First-principles data

formula  space group  functional  lowest optical phonon at the zone centre (negative if imaginary) [cm⁻¹]
cesium hexachloroantimonate (CsSbCl6)  R-3  PBEsol+D3(BJ)  51.72